PBEsol gives a (100) film of SnAs (about 8 Å thick, with In for the outermost Sn) (remark: doubtful) a density of electronic states g(E) within roughly 0.2 eV on either side of the Fermi level of 0.377 states/eV per atom.
vdW-DF-cx predicts that the (10-10) surface of Mg2Ag3In [P-3m1, trigonal] (4.1 Å thin film) has a density of electronic states g(E) within roughly 0.2 eV on either side of the Fermi level of 0.345 states/eV per atom.